Ga4P2AsSb (space group P3m1, #156), uniaxially strained by -2% along [1-100]
functional: PET-OMat-S (machine-learned potential)
volume per atom: 23.5 Å^3/atom

NaFeO3 (space group R-3, #148)
functional: MACE-MPA-0+D3(BJ) (machine-learned potential)
volume per atom: 11.7 Å^3/atom

LiMgH3 (space group R3c, #161)
functional: r2SCAN
cell length a: 4.937 Å
cell parameter along the c axis: 13.30 Å
crystallographic density Dx: 1.216 g/cm³
average distance from each atom to its closest neighbor: 1.918 Å
minimum first-shell coordination distance d_min of Li: 1.928 Å
maximum first-shell bond length around lithium: 2.072 Å

Fe5Ni (space group P4/mmm, #123), uniaxially strained by +3% along [001]
functional: HISS
remark: not the ground state; doubtful: the cell isn't fully relaxed
theoretical VBM–CBM gap: 0.00 eV

PtAu2Al (space group I-4m2, #119)
functional: r2SCAN
density of states within about 0.2 eV of the Fermi energy: 0.281 states/eV per atom
mean Fermi speed: 9.489 10⁵ m/s

RuNiMgGa (space group F-43m), on the lattice of RuNiZnGa
functional: HISS
density of states within about 0.2 eV of the Fermi energy: 0.248 states/eV per atom
largest atomic spin magnetic moment: 0.065 μ_B

half-Heusler TiPtGe, biaxially strained by +0.8% in the (001) plane
functional: r2SCAN
strain energy per atom: 1.289 meV/atom
mean in-plane stress σ∥ (positive = tensile): 1.573 GPa

Ga4BAs4Sb (space group R3m)
functional: r2SCAN
volume per atom: 22.1 Å^3/atom